Simulation summary

[r2SCAN] V5WRu2 (I4/mmm, tetragonal): plasma frequency = 5.03 eV, Fermi velocity v_F (rms) = 4.70 ×10⁵ m/s, ρ·λ = 10.1 ×10⁻¹⁶ Ω m², ω_p,min = 4.56 eV, maximum plasma frequency = 5.25 eV, electrical resistivity times electron mean free path (ρ·λ) for transport along the best axis = 9.53 ×10⁻¹⁶ Ω m²
[r2SCAN] Zr4ZnIn (C2/m, monoclinic): plasma frequency = 3.31 eV, Fermi velocity v_F (rms) = 3.54 ×10⁵ m/s, ρ·λ = 17.0 ×10⁻¹⁶ Ω m², ω_p,min = 2.45 eV, maximum plasma frequency = 3.94 eV, electrical resistivity times electron mean free path (ρ·λ) for transport along the best axis = 12.5 ×10⁻¹⁶ Ω m²